{"formula": "BiY₂I₂", "sg": "P3̄m1", "xc": "r2SCAN+rVV10, for the best-conducting or the mean polarisation", "photon energy at which transitions between bands give an ε2 of 1 for the best-conducting or the mean polarisation [eV]": 1.25, "energy of the lowest plasmon for the best-conducting or the mean polarisation [eV]": 1.19}
{"formula": "LiTe", "sg": "Cmcm", "xc": "r2SCAN+rVV10, for the best-conducting or the mean polarisation", "photon energy at which transitions between bands give an ε2 of 1 for the best-conducting or the mean polarisation [eV]": 0.83, "energy of the lowest plasmon for the best-conducting or the mean polarisation [eV]": 3.75}
{"formula": "epsilon-TiO", "xc": "r2SCAN+rVV10, for the best-conducting or the mean polarisation", "photon energy at which transitions between bands give an ε2 of 1 for the best-conducting or the mean polarisation [eV]": 0.58, "energy of the lowest plasmon for the best-conducting or the mean polarisation [eV]": 5.47}
{"formula": "Nb₃PbS₆", "sg": "P6₃/mcm", "xc": "r2SCAN, for the best-conducting or the mean polarisation", "photon energy at which transitions between bands give an ε2 of 1 for the best-conducting or the mean polarisation [eV]": 0.34, "energy of the lowest plasmon for the best-conducting or the mean polarisation [eV]": 0.77}